compound & case & functional & remark & size of the quadrupole coupling C_Q of ²H (mean over the 5 sites where its O is bonded to 1 In, 1 Ga and 1 Zn) [MHz] & mean magnitude of the ²H quadrupolar coupling constant C_Q over the 6 sites whose O is bonded to 1 In and 1 Zn [MHz] & mean magnitude of the ²H quadrupolar coupling constant C_Q over the 3 sites whose O is bonded to 1 In and 2 Zn [MHz] \\
\hline
InGaZnO$_{4}$ in a low-density amorphous state at 4.75 g/cm³ & hydroxyl's H at interstitial H (charge -1; with two electrons trapped on metals) & LAK on r²SCAN geometries & such values missed their lab check, which had only other elements; a learned potential made the glass; some sites may ionize in a larger cell; some sites include a lasting rearrangement of the glass; most sites are probably less stable than at charge +1 & 0.284 & 0.257 & 0.290 \\